We ran HSE06 on IrNiCuAl3 [P4mm] and found that its formation energy from the elements is -0.71 eV per atom. We ran PBEsol on YSc2Pd3 [P4/mmm] and found that its formation energy from the elements is -0.88 eV per atom. We ran r2SCAN on Sr2Zn2BiSbF2 [P4mm] and found that its formation energy from the elements is -1.92 eV per atom. We ran vdW-DF3-opt1 on YOsGe3 [I4mm] and found that its formation energy from the elements is -0.43 eV per atom. When Ti2Pt2Pd2InAl [P-4m2] is calculated with PBEsol, the formation energy from the elements is -0.79 eV per atom. When K2CdZrO4 [I-4] is calculated with LDA, the formation energy from the elements is -2.33 eV per atom. We ran MACE-MPA-0 (machine-learned potential) on Mg3BeAs2O [P4/mmm] and found that its formation energy from the elements is -0.75 eV per atom. When HfZr3S3Se5 [P3m1] is calculated with r2SCAN+D3(BJ), the formation energy from the elements is -1.69 eV per atom.